DFT results

a-SiO2 (4.1 OH/nm²), reaction O-H* + O-PO(OMe)2* → (O)2PO(OMe)* + MeOH (later ligand exchange; following O-H* + PO(OMe)3 → O-PO(OMe)2* + MeOH; the grafted P is bonded to one O of the surface), simulation cell of area 1.45 nm² by r2SCAN+rVV10 (remark: one patch of a glass that a learned potential made) -> highest occupied level of the slab (after the step, with any gaseous product gone, relative to vacuum) -7.73 eV, lowest unoccupied level of the slab (after the step, with any gaseous product gone, relative to vacuum) -1.63 eV, change in the cell's outward dipole (after the step, with any gaseous product gone, from the surface before the step) -0.02 e Å